{"formula": "EtNH2 adsorbed on bare W(110)", "case": "molecular adsorption, coverage 0.88 nm⁻²", "xc": "rev-vdW-DF2", "length of the shortest adsorbate-to-surface N-W bond [Å]": 2.28}